compound & case & functional & remark & result \\
\hline
H-covered Si(111) & reaction Cl(g) + H* → HCl(g) (abstraction by a radical) at a surface Si atom, 1.15 nm² cell & HSE06-D3(BJ)//r²SCAN+rVV10 with a ωB97M-V cluster correction & r2SCAN+rVV10 missed its lab check on barriers; a lower path may exist; a state is metallic, and so sensitive to the k-mesh; its electronic state is in doubt; other bonds change too & ΔE$_{TS}$ (vs. separated reactants) -0.49 eV; ΔE‡_rev (adsorbed products → TS) 0.66 eV \\
non-crystalline AlOF & ligand transfer F* + HCOOH → HCOO* + HF, which hands HCOO to a top Al atom (originally bonded to 4 F and 2 O), 1.39 nm² supercell & RPBE//r²SCAN+rVV10 & r2SCAN+rVV10 missed its lab check on barriers; a higher saddle may lie on the way; one site of one small amorphous model; the barrier may be largely the molecule's release from another site; the starting site has a lower form & ΔE$_{TS}$ (relative to the separated reactants) 1.36 eV; activation energy of the reverse reaction, measured from an intermediate 0.21 eV \\
amorphous MgSiO3 & reaction Mg-O + NH3 → Mg-NH2 + H-O of one molecule with one Mg-O bond, at one 1.91 Å bond picked for a low transition state, with the attacked Mg bonded to 5 O, and the leaving O to 1 Si and 2 Mg at angles of 88° and 170° to the bond & rev-vdW-DF2 on r²SCAN+rVV10 geometries & barely checked against measurements; a learned potential made the glass; other bonds change too; probably about 0.2 eV too low, to judge by coupled cluster on molecules; the search is unsure in glasses with a metal; the attacked bond doesn't fully break & energy of the activated complex relative to the free gas and the bare glass 0.03 eV \\
phosphosilicate glass (P/Si molar ratio 0.125, simulated as Si$_{32}$P$_4$O$_{74}$) & reaction P=O + H2 → P(H)-OH of one molecule with one P=O bond, at an individual P=O group chosen for a low-lying transition state, bond distance 1.45 Å, target P bearing 4 O, the group's O linked to 1 P & rev-vdW-DF2 on r²SCAN+rVV10 geometries & barely checked against measurements; the glass is a bond-switching model; other bonds change too; probably about 0.2 eV too low, to judge by coupled cluster on molecules; the highest of 2 saddles; a higher saddle may lie on the way & energy of the activated complex relative to the free gas and the bare glass 1.67 eV; energy barrier relative to the most stable pre-reaction complex at the bond 1.45 eV \\